{"compound": "uncovered (111) face of copper", "system": "surface Cu atom (bonded to 9 Cu, and to Hf of the adsorbate; 0.1 Å below the adsorbate-free surface's top heavy atom) beside the adsorbed product of the step HfCl4 → HfCl3* + Cl*, coverage 1.14 per nm²", "method": "r²SCAN on r²SCAN+rVV10 geometries", "remark": "the product may have lower forms", "Bader effective charge of copper in the ground state [e]": -0.42, "final-state partial charge on Cu from Bader analysis, including the charge of the core hole [e]": 0.03}